Calculated properties

Calculations on the Mo5Si3 film grown by thermal ALD from sequential MoO2Cl2 and Si3H8 exposures, in that order, on Si-terminated Mo5Si3(110) (doses: 10 Pa for 2 s then 100 Pa for 10 s, with 5 s purges) with a mean-field microkinetic model on rev-vdW-DF2 (worse than guessing on published processes) (remark: this model missed its lab check; some by-products' volatility is assumed; saturation is unsure, as dense layers rebuild the surface; no growth of Mo5Si3, with solid SiO2 favoured; that may be false, as this functional puts deposition too far uphill) yield a net number of Mo atoms deposited per unit area per cycle at 100 °C of 0.00 atoms/nm², a net number of Si atoms deposited per unit area per cycle at 100 °C of 0.00 atoms/nm², a net number of Mo atoms deposited per unit area per cycle at 200 °C of 0.00 atoms/nm², a net number of Si atoms deposited per unit area per cycle at 200 °C of 0.00 atoms/nm², a net number of Mo atoms deposited per unit area per cycle at 300 °C of 0.00 atoms/nm² and a net number of Si atoms deposited per unit area per cycle at 300 °C of 0.00 atoms/nm².